crystal	symmetry	theory	absorption cross section per unit volume of a small sphere in water from 400 to 700 nm [μm²/μm³]	absorption cross section per unit volume of a small sphere in water from 700 to 1350 nm [μm²/μm³]
PtTi2Zn	I4/mmm, No. 139	r2SCAN	18	5.6